HSE06 hybrid DFT predicts that SrLa2Al2CrO9 [I4/mmm] has a net magnetic moment of 0.0 μB per atom. r2SCAN meta-GGA predicts that CuCoSe2 [Cm] has a net magnetic moment of 0.0 μB per atom.